Computed values

r2SCAN+rVV10 gives the reaction Y-O + H2 → Y-H + H-O of one molecule with one Y-O bond in Y2O3 in non-crystalline form (FS of the reaction at a single 2.32 Å bond chosen for low E_TS, 6 O around the attacked Y and 3 Y around the leaving O, its other bonds at 96° and 131° to this one) (remark: a learned potential made the glass; other bonds change too) a distance from the attacked Y to the leaving O of 3.30 Å, a distance from the attacked Y to the molecule's attacking H of 2.37 Å, a distance from the molecule's attacking H to the transferred H of 1.27 Å and a distance from the leaving O to the transferred H of 1.04 Å.